Simulation summary

With DFT-LDA, we obtain for In3P2As (Imm2, no. 44) (remark: doubtful: it includes the strain energy of another functional's geometry) an energy relative to the Pmm2 order of -1.229 meV/atom.